DFT results

Compound & Space group & Functional & Remark & Result \\
\hline
MoRu3 & #187 & r²SCAN & - & Mo 4d PDOS per atom integrated over occupied states 5.1; EF-referenced center of mass of the occupied Mo 4d partial DOS -2.64 eV; Ru 4d PDOS per atom integrated over occupied states 7.2; EF-referenced center of mass of the occupied Ru 4d partial DOS -3.03 eV \\
W2B3 & #44 & r²SCAN & - & C11 712 GPa; C12 195 GPa; C13 182 GPa; C22 598 GPa; C23 195 GPa; C33 631 GPa \\
C10H6Br2Cl2CuF2N2 & #14 & r2SCAN+rVV10 & - & Cl-site Vzz 13.9 ×10²¹ V/m²; Cl quadrupolar asymmetry parameter ηQ 0.29; abs(CQ) for Cl 27.5 MHz; Cl NQR frequency ν_NQR (highest line) 14.0 MHz; F-site Vzz 28.0 ×10²¹ V/m²; F quadrupolar asymmetry parameter ηQ 0.17 \\
LiCu2BP2O8(OH)2 & P212121 & r2SCAN+U & - & calculated direct band gap 2.55 eV \\
BaRhZn3 & #12 & r²SCAN & - & Rh–Zn nearest-neighbor distance 2.46 Å; Zn–Zn nearest-neighbor distance 2.54 Å; Ba–Zn nearest-neighbor distance 3.19 Å \\
Sr3Au4Ge4 & #71 & r²SCAN & - & 450 nm reflectance 45 %; 550 nm reflectance 51 %; 633 nm reflectance 61 %; 650 nm reflectance 63 % \\
Dy3CuSiSe7 & #173 & HSE06 & 4f levels left out & calculated direct band gap 2.67 eV \\
YbPtGe & #62 & r²SCAN & - & density of states at the Fermi energy 0.96 per eV per atom \\